Simulation summary

tetragonal ZnAl₂Se₄(100)/SiO₂(001) [P4₁2₁2] junction by r2SCAN+rVV10 -> shortest interatomic distance across the interface 1.74 Å
cubic Cu(100)/orthorhombic InPO₄(010) junction by r2SCAN+rVV10 -> shortest interatomic distance across the interface 1.98 Å, interface dipole (ID) -2.42 eV
hexagonal Hf(10-10)/cubic Na₂Te(110) junction, lattice match 3 by r2SCAN+rVV10 -> shortest interatomic distance across the interface 2.85 Å, interface dipole (ID) 0.913 eV
hexagonal Mg(0001)/orthorhombic RuAl₂(001) junction by r2SCAN+rVV10 -> shortest interatomic distance across the interface 2.59 Å, interface dipole (ID) -0.584 eV
I4/mmm In(110) on Pmc21 AlGaN2(100) [wurtzite (11-20)] by r2SCAN+rVV10 -> shortest interatomic distance across the interface 2.22 Å, interface dipole (ID) -0.254 eV
tetragonal Sn(101)/cubic BAs(111)B junction by r2SCAN+rVV10 -> shortest interatomic distance across the interface 2.24 Å, interface dipole (ID) -0.927 eV
Cmmm Ta5B6(010) on P42/mnm MoO2(100) by r2SCAN+rVV10 -> shortest interatomic distance across the interface 1.36 Å
cubic Au(110)/orthorhombic GdScO₃(001) junction by r2SCAN+rVV10 -> shortest interatomic distance across the interface 2.16 Å, interface dipole (ID) 0.316 eV
monoclinic MoTe₂(001)/orthorhombic P(010) junction by r2SCAN+rVV10 -> shortest interatomic distance across the interface 3.55 Å, interface dipole (ID) 0.0170 eV
cubic Mo(110)/orthorhombic Bi₂Al₄O₉(010) junction, lattice match 2 by r2SCAN+rVV10 -> shortest interatomic distance across the interface 2.07 Å, interface dipole (ID) 0.875 eV
R-3m Bi(0001) on P-4m2 AlGaAs2(100) [zincblende (110)] by r2SCAN+rVV10 -> shortest interatomic distance across the interface 2.92 Å, interface dipole (ID) -0.501 eV
Pnma Ni2Si(001) on Pnma MoO3(100) by r2SCAN+rVV10 -> shortest interatomic distance across the interface 1.63 Å, interface dipole (ID) -1.53 eV
Fm-3m TiC(100) on Pmn21 Cu2HgSiS4(010) by r2SCAN+rVV10 -> shortest interatomic distance across the interface 1.89 Å, interface dipole (ID) -0.620 eV
I41/amd YSi2(103) on P-3m1 HfS2(0001) by r2SCAN+rVV10 -> shortest interatomic distance across the interface 2.67 Å, interface dipole (ID) -0.898 eV
trigonal ZrTe₂(0001)/orthorhombic Zn₂SnO₄(011) [spinel (111)] junction, lattice match 2 by r2SCAN+rVV10 -> shortest interatomic distance across the interface 2.93 Å
orthorhombic HfSi(110)/rhombohedral LiRhO₂(0001) junction by r2SCAN+rVV10 -> shortest interatomic distance across the interface 2.17 Å, interface dipole (ID) 2.21 eV